Calculated properties

With r2SCAN, we obtain for MgWMoN4 in P2/m a volume of 9.6 Å³ per atom. Calculations on La2Ti2O7 in P21 with r²SCANh, of the electrons alone, at long wavelengths yield a refractive index of 2.205 and a birefringence of 0.094. Calculations on Ba4Ir6O19 in I23, #197 with r²SCAN, from the Fermi surface yield a mean plasma frequency of 0.91 eV. With r2SCAN, we obtain for a (0001)-oriented LuBO3 surface in P6_3/m, #176 a surface energy of 1.31 J/m². With r2SCAN, we obtain for the (110) surface of Ga4SiTe4 in I-4 an ionization potential of 5.33 eV. With r2SCAN, we obtain for D8m Mo5Si3 a formation energy of -0.40 eV per atom. Experiment gives it a formation enthalpy of -285 kJ/mol (298 K). Calculations on the (0001) surface of Mg4VO5 in P63/mmc with r²SCAN+U (remark: may be polar) yield a surface energy of 2.19 J/m². Calculations on Zn2SiO4 in Fddd, #70 with r2SCAN (remark: without LO-TO splitting) yield a highest zone-center phonon frequency of 972 cm⁻¹. With PBEsol, with independent particles, we obtain for ScRhSi in Pnma (gap: HSE06, wavelength: 365, period: 100, width: 30, height: 150) a film's refractive index n at 365 nm of 2.55 and a film's extinction coefficient k at 365 nm of 2.32. With r2SCAN, we obtain for ZnSi22P6H6 in R-3 a density of 1.98 g/cm³ and a cohesive energy of 3.96 eV/atom. With r2SCAN, we obtain for LiCuFeSnS4 in I-4, #82 a net magnetic moment of 0.00 μB per atom. Calculations on MgZn3Te4 in I-42m, #121 with r²SCAN+rVV10 yield a density of 5.15 g/cm³, an energy above competing phases of 13 meV/atom and a cohesive energy of 2.74 eV/atom. With rev-vdW-DF2, we obtain for AsCl5 in Pmmn, #59 a formation energy of -0.58 eV per atom. With r2SCAN, we obtain for Nb4CoSi in P4/mcc, #124 a density of 7.97 g/cm³, an energy above competing phases of 25 meV/atom, a cohesive energy of 6.20 eV/atom and a states at Fermi level of 0.87 per eV per atom. With r²SCAN+rVV10, we obtain for K2(NO3)(N3) in Pca2_1, #29 a shear modulus of 15 GPa and a Young's modulus of 38 GPa. With r2SCAN, we obtain for HfZrCl8 in C2 a change of the mean refractive index with pressure of 53.53 10⁻³ per GPa, a largest stress-optic coefficient of 14.72 per TPa, a largest acousto-optic figure of merit for longitudinal sound of 92.14 10⁻¹⁵ s³/kg and a largest Brillouin figure n⁷p²/ρv of 757.3 10⁻⁹ m² s/kg. Calculations on GaGeSiP in R3m (temperature: 300, grain: 20) with r2SCAN yield a lattice thermal conductivity along c at 300 K by the Boltzmann equation in r2SCAN of 80.33 W/(m K). Calculations on CsTlCu2Ge2Se6 in P4cc, #103 (temperature: 300) with Boltzmann equation in PET-MAD, on a structure that the potential relaxed and DFT didn't yield a share of the lattice thermal conductivity that is tunnelling between modes at 300 K by the Boltzmann equation in a learned potential of 55.15 %, a share of the heat-carrying phonons' scattering that is by four-phonon collisions at 300 K by the Boltzmann equation in a learned potential of 21.0 %, a free path beyond which half of the heat is carried at 300 K by the Boltzmann equation in a learned potential of 2.1 nm, a lattice thermal conductivity along a at 300 K by the Boltzmann equation in a learned potential of 0.18 W/(m K), a lattice thermal conductivity along b at 300 K by the Boltzmann equation in a learned potential of 0.18 W/(m K) and a lattice thermal conductivity along c at 300 K by the Boltzmann equation in a learned potential of 0.64 W/(m K). With r²SCAN+rVV10, we obtain for Hf(CN2)2 in P21/c a net magnetic moment of 0.00 μB per atom. Calculations on Ti7Si4N13 in R-3m, #166 with r2SCAN yield a net magnetic moment of 0.00 μB per atom. With r2SCAN, we obtain for Tb2Au2In in P4/mbm, #127 a formation energy of -0.93 eV per atom. With r²SCAN+rVV10, we obtain for MgBeTe2 in I-42d, #122 a bulk modulus of 48 GPa. Calculations on BeIr2Se4 in Fd-3m, #227 with r2SCAN yield a shear modulus of 52 GPa and a Young's modulus of 132 GPa. With r2SCAN, we obtain for Ta8MoGa2Sn in P4_2/mmc, #131 a net magnetic moment of 0.00 μB per atom. With r²SCAN+rVV10, we obtain for a (100)-oriented KSbSeS surface in Cc, #9 (remark: may be polar) a surface energy of 0.28 J/m². With Ziman's formula (on r²SCAN's electron-phonon coupling, with PBEsol's spin-orbit correction), we obtain for Y3P2Te in P-3m1, #164 (spin-orbit: if heavy) a rise of the phonon-limited resistivity with temperature at 300 K in r2SCAN, with any correction for spin-orbit coupling of 0.377 % per K. With r²SCAN+rVV10, we obtain for the (101) surface of BaZn2As2 in Pnma (remark: may be polar) a surface energy of 0.88 J/m². Calculations on PdIn in Pm-3m, #221 with r²SCAN, from the optical spectrum yield a plasma energy of the free electrons of 8.00 eV. Calculations on LiMgCoNiGe2 in P4mm, #99 with r2SCAN yield a bulk modulus of 79 GPa. With r²SCAN+U, we obtain for Ca2CuO3 in Immm a net magnetic moment of 0.00 μB per atom. With r²SCAN+U, we obtain for a (010)-oriented Lu3BiMo2O12 surface in P-1, #2 a surface energy of 0.83 J/m². With r²SCAN+U, we obtain for perovskite CaMoO3 a calculated least direct gap of 1.29 eV.